DFT results

Compound; Symmetry; System; Method; Remark; ⁶⁹Ga isotropic hyperfine coupling [MHz]; Axial hyperfine coupling constant b of ⁶⁹Ga (with A∥ = a + 2b) [MHz]
wurtzite GaN; P63mc; interstitial iridium atom, charge +2, spin 1/2, about Cs symmetry, nucleus: Ga with 4 N at 1.92 to 1.96 Å, 5.45 Å from the atom with the most spin; DFT-HSE06; "this charge is never the stable one; the isotropic part lacks core polarization"; 4.31; 1.94